First-principles data

1. gaseous TaF4Cl⁺, doublet, cation of: chlorotetrafluorotantalum: ωB97X-D3(BJ) maximum Hirshfeld spin population on a single F atom 0.01, Hirshfeld spin density on Cl 0.97
2. amorphous InGaZnO4 quenched at 3 K/ps, In atom (bonded to 6 O at 2.09 to 2.29 Å) (the lower in coupling of 2 such), defect-free, quenched sample 8: HSE06 on r2SCAN geometries (remark: such values missed their lab check, which had only other elements; a learned potential made the glass) ¹¹⁵In C_Q -255 MHz
3. (La, Ta)-codoped t-Hf0.5Zr0.5O2 (P42/nmc) with dopants on 6.25% and 6.25% of cation sites, respectively, clamped to the polar phase's (001) plane at 0% biaxial strain, in its own lowest orientation, one quasi-random Hf14Zr14La2Ta2O64 cell: r²SCAN (remark: not checked against measurements; the tetragonal cell is distorted, and is tetragonal only on average; the atoms moved further after the cell was relaxed, which leaves some stress) theoretical energy gap (counting any defect levels) 4.5 eV
4. monoclinic hafnium dioxide (#14), pair made of a carbon-on-oxygen substitution and interstitial hydrogen (C_O–H_i), on the O site with 3 Hf neighbours at a mean 2.08 Å, net spin 1 μB at charge +2 and 0 μB at charge +1: HSE (remark: it has rearranged away from the named sites; one charge is never the lowest (negative U); such values missed their lab check) spectral width of the emission at T = 0 K (e⁻ capture, initial q = +2) 0.53 eV